| compound | system | functional | remark | (+1/0) charge transition level above the a-La2O3 VBM [eV] |
|---|---|---|---|---|
| an O vacancy near the interface of amorphous La2O3 on amorphous SiO2 | 1.8 Å into the amorphous La2O3 from interface 1 | r²SCAN | one site in one model; a metastable level in HSE06; the glass itself may hold the carrier; a lower electronic state wasn't relaxed; a nearby site is lower; a lower state of another sort isn't counted; the same calculation in HSE06 missed its lab check | 3.47 |